Simulation summary

m-hafnia, La–Cu complex (La<sub>Hf</sub>–Cu<sub>i</sub>), charge -1, spin 1/2, about C1 symmetry, nucleus: Cu with 3 O at 1.94 to 2.23 Å and 4 Hf at 2.59 to 2.77 Å, part of the defect and with the most spin
functional: HSE06
remark: transition-metal guests' couplings missed their lab check; this charge is never the stable one; much of the isotropic part may be the PAW potential's error; the orbital term is left out, and may be large
isotropic ⁶³Cu HFCC: 1845 MHz